When the reaction Cl* + H* → HCl(g) (recombinative desorption) at the two atoms of one dimer (Ge-Cl and Ge-H) on Si(001) 2×1 surface without co-adsorbates (2.36 nm² cell) is calculated with transition-state theory on rev-vdW-DF2//r2SCAN+rVV10 (remark: r2SCAN+rVV10 missed its lab check on barriers; the products lie above the transition state), the log10 of the rate constant in s⁻¹ at 400 °C is 2.9, the log10 of the rate constant in s⁻¹ at 600 °C is 5.2, the log10 of the rate constant in s⁻¹ at 800 °C is 6.7 and the log10 of the rate constant in s⁻¹ at 1000 °C is 7.8.

We ran rev-vdW-DF2//r2SCAN+rVV10 on the reaction HfCp(NMe2)3 → C11H22HfN3* + H* (by C-H scission; HfCp(NMe2)3 = (cyclopentadienyl)tris(dimethylamido)hafnium) at a full inhibitor layer of CF3COOH (bound by CF3COOH → C2OF3* + O* + ½ H2; 3.4 per nm²) on bare W(110) (1.48 nm² cell) (remark: not checked against measurements) and found that its transition-state energy relative to the separated reactants is -1.18 eV and its transition-state energy difference between the inhibited and uninhibited surfaces (inhibited − uninhibited, each at its best site) is 1.49 eV.

When the reaction SiCl4(g) → SiCl3* + Cl* (dissociative adsorption) at two neighbouring top atoms (bare Si and bare Si) on otherwise H-covered Si(111) (1.15 nm² cell) is calculated with transition-state theory on r2SCAN+rVV10 (remark: this method missed its lab check on barriers), the lg(r/s⁻¹) per free surface site, gas → TS, 1 Torr, 400 °C is -0.2, the lg(r/s⁻¹) per free surface site, gas → TS, 1 Torr, 600 °C is 0.3, the lg(r/s⁻¹) per free surface site, gas → TS, 1 Torr, 800 °C is 0.7, the lg(r/s⁻¹) per free surface site, gas → TS, 1 Torr, 1000 °C is 1.0, the log k (base 10, s⁻¹) referenced to the adsorbed state, T = 400 °C is 8.2 and the log k (base 10, s⁻¹) referenced to the adsorbed state, T = 600 °C is 9.2.

We ran r2SCAN+rVV10 on ZrO$_2$:Sc (Pca2₁, 12.5% cation-site substitution, 3.12% of O sites vacant for charge balance) (stress-free, one quasi-random Zr28Sc4O62 cell) (remark: not checked against measurements; the polar phase is strongly distorted) and found that its K$_{VRH}$ is 199 GPa and its Hill average of the shear modulus, μ$_H$ is 81 GPa.

We ran PBEsol on TiO$_2$ in the rutile structure ((111) film clamped to the lattice of IrO2, space group Cm, the ideal rutile cell's axes a ≤ b) (remark: the same calculation in r2SCAN+rVV10 missed its lab check; functionals disagree on whether it's polar; the cell is polar, so this may be a frozen ferroelectric's response; its symmetry isn't settled; r2SCAN+rVV10 missed a lab check of how strain shifts anatase's soft mode; undoped rutile TiO2 comes out much too soft) and found that its soft-mode frequency along the a axis is 34 cm^-1, its ω$_{soft}$ (E ∥ b) is 34 cm^-1, its soft TO mode frequency for E ∥ c is 15 cm^-1, its soft-mode fraction of the ionic dielectric constant along a is 0.19, its ratio of the soft-mode dielectric strength to the ionic permittivity along b is 0.19 and its soft-mode share of the c-axis lattice permittivity is 0.21.

We ran r²SCAN on an In atom (bonded to 5 O at 2.04 to 2.20 Å) in amorphous InGaZnO_x (In/Ga/Zn molar ratio 4/2/3) (defect-free, quenched sample 1) (remark: such values missed their lab check, which had only other elements; a learned potential made the glass) and found that its C_Q(¹¹⁵In) is -130 MHz and its electric field gradient asymmetry parameter is 0.61.

We ran r2SCAN+rVV10 on the 4-formula-unit SrTiO$_3$ perovskite supercell with 3 Ba substituted for Sr (lowest arrangement found, (001) film at +3% biaxial strain, space group Pmm2) (remark: not checked against measurements; for one orientation of the dopants) and found that its effective CN of Sr atoms is 11.1, its maximum displacement d$_{max}$ of Sr from its ideal site is 0.22 Å, its average distance from Ti to its bonded neighbors is 1.923 Å, its shortest nearest-neighbour bond length at Ti sites is 1.842 Å, its effective CN of Ti atoms is 4.7 and its maximum displacement d$_{max}$ of Ti from its ideal site is 0.25 Å.

We ran r2SCAN + a Boltzmann size-effect model on orthorhombic Al$_2$NiSc (space group Cmcm) ((110) top surface, current along [1-10], single crystal with fully diffuse surfaces) (remark: not checked against measurements; its bulk resistivity comes from a calculation that missed its lab check) and found that its thin-film resistivity at 295 K and 5 nm thickness is 37.7 μΩ cm, its thin-film resistivity at 295 K and 10 nm thickness is 28.7 μΩ cm and its thin-film resistivity at 295 K and 20 nm thickness is 24.0 μΩ cm.

We ran HSE06 on r2SCAN geometries on a Zn atom (bonded to 4 O; 3.18 Å from the defect) at an O vacancy (charge +2; the missing O was bonded to 2 In and 1 Ga; nearest metals In at 2.5 Å, In at 2.6 Å, Ga at 2.6 Å, Ga at 3.2 Å and Zn at 3.2 Å) in amorphous InGaZnO4 (cooled at 3 K/ps) (remark: such values missed their lab check; a learned potential made the glass) and found that its ⁶⁷Zn quadrupole coupling C_Q (eQV_zz/h) is -20.0 MHz.

We ran PBEsol + Boltzmann transport with a constant relaxation time on Ni2CuSn (space group Fm-3m) (r2SCAN structure) (remark: the same calculation in r2SCAN missed its lab check on Hall coefficients for a constant mean free path; the lattice has imaginary phonons at 295 K in one or more functionals) and found that its low-field ordinary Hall constant at 295 K (positive if hole-like) is 0.272 ×10⁻¹⁰ m³/C.

When the reaction N-H* + Mo(NtBu)2(NMe2)2 → N-Mo(NtBu)2(NMe2)* + HNMe2 (first ligand exchange) on β-Si3N4(0001) with 6.0 NH2 and 6.0 NH per nm² (1.50 nm² cell) is calculated with r2SCAN+rVV10, the Bader charge on the reacting H atom in the transition state is 0.48 e and the Bader charge on the reacting Mo atom in the transition state is 2.28 e.

When the gas-phase dissociative ionization e⁻ + Si(NEt2)(OMe)2 → Si(NEt2)(OMe)⁺ + OCH3 + 2 e⁻ is calculated with ωB97M-V//ωB97X-D3(BJ) (remark: not checked against measurements), the thermodynamic threshold (T = 0 K) is 10.49 eV.

We ran r2SCAN+rVV10 on SiMe2(NMe2)2 adsorbed on a free monolayer of MoS2 (coverage 0.72 per nm², intact) (remark: not checked against measurements) and found that its E$_{ad}$ (negative values indicate attraction to the surface) is -0.54 eV.

We ran RPBE-D3//r2SCAN+rVV10 on SiMe2Cl2 adsorbed on bare anatase TiO2(101) (coverage 0.86 per nm², intact) (remark: not checked against measurements; at best metastable, as a reacted form is lower in r2SCAN+rVV10) and found that its E$_{ad}$ (negative values indicate attraction to the surface) is -0.66 eV.

We ran PBE0-D3(BJ)//ωB97X-D3(BJ) on the gas-phase dissociative ionization e⁻ + SiMe2(NiPr2) → SiMe(NiPr2) + CH3⁺ + 2 e⁻ (remark: not checked against measurements) and found that its thermodynamic threshold (T = 0 K) is 12.16 eV.

We ran r²SCAN on a N interstitial defect in hexagonal hafnium metal (space group P6$_3$/mmc) (most stable site, N next to 6 Hf, N taken from N2 gas) (remark: this method missed its lab check on heats of solution) and found that its solution energy E$_{sol}$ excluding zero-point energy is -4.31 eV and its dissolution energy including zero-point vibrational energy is -4.30 eV.

We ran scalar-relativistic r2SCAN on the isolated neutral Xe–Pb diatomic system (lowest electronic state found, classical scattering by the repulsive part of the potential, Xe striking Pb at rest, by laboratory energy) (remark: not checked against measurements) and found that its nuclear contribution to the stopping cross section at 163 eV is 503 eV Å², its nuclear contribution to the stopping cross section at 490 eV is 962 eV Å², its nuclear contribution to the stopping cross section at 1634 eV is 1850 eV Å² and its nuclear contribution to the stopping cross section at 4901 eV is 3080 eV Å².

When a substitutional F impurity at the Se site in wurtzite cadmium(II) selenide is calculated with HSE06 + a hydrogenic model with r2SCAN's band mass (remark: spin-orbit coupling matters here, and is left out; this method missed its lab check), the charge-state transition level (0/+1) referenced to the VBM is 1.57 eV and the donor ionization energy (0/+1) is 0.02 eV.

We ran r2SCAN-D4//ωB97X-D3(BJ) on the gas-phase dissociative electron attachment e⁻ + TaH2F → TaHF + H⁻ (remark: not checked against measurements; a ground state's spin is unsure) and found that its thermodynamic threshold (T = 0 K) is 2.60 eV.

When the isolated neutral Cl–La diatomic system (lowest electronic state found, relative to the separate atoms) is calculated with scalar-relativistic CCSD(T) (remark: not checked against measurements), the V(r = 0.9 Å) is 250.9 eV, the V(r = 1 Å) is 171.9 eV, the V(r = 1.1 Å) is 117.8 eV, the V(r = 1.2 Å) is 79.28 eV, the V(r = 1.3 Å) is 52.72 eV and the V(r = 1.4 Å) is 34.96 eV.

We ran r2SCAN on HSE06 geometries on a H interstitial defect neighboring a substitutional N impurity at the O site in rutile stannic oxide (charge +1, spin 1/2, about Cs symmetry, nucleus: O with 3 Sn at 2.05 to 2.09 Å, 2.9 Å from the atom with the most spin, mean of 2 alike) (remark: a lower, rearranged state exists; in a test radical the isotropic part was over 25% off the all-electron value) and found that its ¹⁷O isotropic hyperfine coupling constant is -2.77 MHz and its uniaxial hyperfine constant b of the oxygen-17 nucleus (A∥ = a + 2b) is -3.26 MHz.

We ran r2SCAN+rVV10 on SiCl$_4$ adsorbed on fluorinated monoclinic ZrO$_2$(001) with 7.5 bridging F per nm² (coverage 0.93 per nm², intact) (remark: at best metastable, as a reacted form is lower in r2SCAN+rVV10) and found that its adsorption-induced deformation energy of the surface is 0.04 eV, its adsorbate deformation energy is 0.02 eV, its ΔE$_{int}$ of the deformed adsorbate and slab is -0.61 eV, its ΔE$_c$,nl on adsorption (nonlocal dispersion term) is -0.35 eV, its ZPE change on adsorption is 0.01 eV and its maximum harmonic frequency of the adsorbate is 623 cm^-1.

When the reaction Rh(cyclo[C(CHCH3)CHCHCHCH])(chd)* → Rh(chd)* + cyclo[C(CHCH3)CHCHCHCH]* on Rh(211) (chd: 1,3-cyclohexadiene) is calculated with harmonic transition-state theory on RPBE//rev-vdW-DF2, the log10 of the forward rate constant in s⁻¹ at 200 °C is 8.8, the log10 of the forward rate constant in s⁻¹ at 300 °C is 9.4, the log10 of the forward rate constant in s⁻¹ at 400 °C is 9.9 and the common logarithm of the rate constant of the back reaction in s⁻¹ per site, at 300 °C and unit coverages is 2.7.

We ran LDA on polar orthorhombic (Pca21) Hf$_{0.5}$Zr$_{0.5}$O$_2$ with Gd on 3.12% of the cation sites and Ta on 3.12% of the cation sites (stress-free, one quasi-random Hf15Zr15GdTaO64 cell) (remark: not checked against measurements) and found that its unit-cell edge length a is 5.203 Å, its lattice parameter b is 5.005 Å and its c-axis length is 5.022 Å.

We ran transition-state theory on optB88-vdW//r2SCAN+rVV10 on the reaction O-H* + Ru(cymene)(chd) → O-Ru(cymene)(chd·H)* (Ru(cymene)(chd) = (1,3-cyclohexadiene)(p-cymene)ruthenium) on Cu native-oxide surrogate, Cu$_2$O(100) with 5.6 bridging OH per square nanometer (1.43 nm² cell, gas at 10 Pa) (remark: r2SCAN+rVV10 missed its lab check on sticking probabilities; a lower path may exist) and found that its log10 of the rate constant of the reverse reaction in s⁻¹ at 250 °C is 8.8.

We ran r2SCAN+rVV10//rev-vdW-DF2 on the elementary step CH$_2$NC* + * → CH$_2$* + CN* on Si-terminated CoSi$_2$(111) (remark: the same calculation in rev-vdW-DF2 missed its lab check) and found that its transition-state energy relative to the adsorbed reactant is 1.06 eV.

When an O atom (bonded to 3 In and 1 Zn; 2.56 Å from the defect) at an O vacancy (charge 0; the missing O was bonded to 4 In; nearest metals In at 1.7 Å, In at 2.2 Å, In at 2.3 Å, In at 2.6 Å and Zn at 3.1 Å) in amorphous InZnO_x (In/Zn = 1/1) is calculated with LAK on r2SCAN geometries (remark: such values missed their lab check; a learned potential made the glass; includes a lasting rearrangement of the glass), the C_Q(¹⁷O) is 2.64 MHz.

When HfO$_2$:B (Pca2₁, 6.25% cation-site substitution, 1.56% of O sites vacant for charge balance) (stress-free, one quasi-random Hf30B2O63 cell, single domain, axis 1 the long one and 3 along the polarization as counted from fluorite) is calculated with PBEsol (remark: not checked against measurements), the d33 is -1.7 pm/V, the d31 is -2.8 pm/V, the d32 is -1.9 pm/V, the d15 is -1.7 pm/V, the d24 is 6.5 pm/V and the d$_{33,f}$ with in-plane substrate clamping, along c is -3.22 pm/V.

We ran optB88-vdW//rev-vdW-DF2 on MoO(CH$_3$)Cl$_2$* → MoOCl$_2$* + CH$_3$* on Mo(110) (remark: this method puts whole depositions too far uphill; a bond is so stretched that an adsorbate may be little more than its pieces) and found that its ΔE$_r$ (each adsorbed species calculated separately) is -0.39 eV.

When theta-CuAl2 (space group I4/mcm) is calculated with r2SCAN + Boltzmann transport with electron-phonon scattering (remark: this method missed its lab check on Hall coefficients for a constant mean free path), the ordinary Hall coefficient for B ∥ a and ω$_{cτ}$ ≪ 1 at 295 K (R$_H$ < 0 for electrons) is 0.708 ×10⁻¹⁰ m³/C, the R$_H$ (ordinary, B → 0, B ∥ c, T = 295 K, negative if electron-like) is -0.450 ×10⁻¹⁰ m³/C, the orientationally averaged weak-field ordinary Hall coefficient at 295 K is 0.322 ×10⁻¹⁰ m³/C and the phonon-limited μ$_H$ at 295 K (from directional averages) is 5.9 cm²/(V s).

When the gas-phase oxidative addition WCp2 + CH3OH → WH(CH3O)Cp2 is calculated with r2SCAN-D4//ωB97X-D3(BJ) (remark: the same calculation in ωB97M-V missed its lab check on activation energies; strong spin-orbit coupling is left out), the enthalpy barrier at 298 K with respect to the free reactants on the singlet potential energy surface is 2.9 kJ mol⁻¹.

We ran r2SCAN + Boltzmann transport with a constant mean free path on Heusler Cu$_2$ZrAl (r2SCAN structure) (remark: not checked against measurements) and found that its transverse orbital magnetoresistance ratio averaged over three axes for field times mean free path of 100 T nm is 0.19 %, its transverse orbital magnetoresistance ratio averaged over three axes for field times mean free path of 1000 T nm is 11 %, its longitudinal Lorentz-force magnetoresistance Δρ/ρ$_0$ (three-axis mean, B × mean free path = 100 T nm) is 0.27 % and its longitudinal Lorentz-force magnetoresistance Δρ/ρ$_0$ (three-axis mean, B × mean free path = 1000 T nm) is 14 %.